Simulation summary

Formula, Symmetry, Theory, Volume [Å³/atom]
inverse spinel Mg2O4Ti, "Imma, #74", DFT-HSE06, 10.7